Simulation summary

RPBE//rev-vdW-DF2 predicts that the reaction Cu(hfac)2(g) + Al(CH3)3(g) → CuAl(s) + 7/4 Hhfac(g) + 3/4 CH3CCH(g) + 3/2 CH3F(g) + 1/2 CO(g) (Hhfac: hexafluoroacetylacetone (enol), hfac: hexafluoroacetylacetonate) (remark: this method missed its lab check, putting depositions too far uphill) has a reaction energy without zero-point or thermal corrections of 0.55 eV, a Gibbs free energy of reaction at 200 °C and 1 bar partial pressure of each gas of -1.21 eV, a Gibbs free energy of reaction at 300 °C and 1 bar partial pressure of each gas of -1.57 eV and a Gibbs free energy of reaction at 400 °C and 1 bar partial pressure of each gas of -1.91 eV.
rev-vdW-DF2 gives the reaction 5 Mo(C$_{6}$H$_{6}$)$_{2}$(g) + 3 SiHCl$_{3}$(g) + 3 H$_{2}$(g) → Mo$_{5}$Si$_{3}$(s) + 10 C$_{6}$H$_{6}$(g) + 9 HCl(g) (remark: this method missed its lab check, putting depositions too far uphill) a reaction energy without zero-point or thermal corrections of -3.76 eV, a Gibbs free energy of reaction at 200 °C and 1 bar partial pressure of each gas of -9.58 eV, a Gibbs free energy of reaction at 300 °C and 1 bar partial pressure of each gas of -10.78 eV and a Gibbs free energy of reaction at 400 °C and 1 bar partial pressure of each gas of -11.98 eV.
optB88-vdW//rev-vdW-DF2 gives the reaction 1/2 [Cu(iPr-amd)]2(g) + 1/2 Al(CH3)3(g) → Cu(s) + 1/2 Al(iPr-amd)(CH3)2(g) + 1/2 HiPr-amd(g) + 1/4 C2H4(g) (HiPr-amd: N,N'-diisopropylacetamidine, iPr-amd: N,N'-diisopropylacetamidinate) (remark: this method missed its lab check, putting depositions too far uphill) a reaction energy without zero-point or thermal corrections of -1.06 eV, a Gibbs free energy of reaction at 200 °C and 1 bar partial pressure of each gas of -1.26 eV, a Gibbs free energy of reaction at 300 °C and 1 bar partial pressure of each gas of -1.30 eV and a Gibbs free energy of reaction at 400 °C and 1 bar partial pressure of each gas of -1.35 eV.
RPBE//rev-vdW-DF2 predicts that the reaction Ti(CH3CH(CH3)O)4(g) + 2 SiHCl3(g) → TiSi2(s) + 4 CH3C(CH3)O(g) + 6 HCl(g) (remark: this method missed its lab check, putting depositions too far uphill) has a reaction energy without zero-point or thermal corrections of 8.67 eV, a Gibbs free energy of reaction at 200 °C and 1 bar partial pressure of each gas of 2.89 eV, a Gibbs free energy of reaction at 300 °C and 1 bar partial pressure of each gas of 1.84 eV and a Gibbs free energy of reaction at 400 °C and 1 bar partial pressure of each gas of 0.79 eV.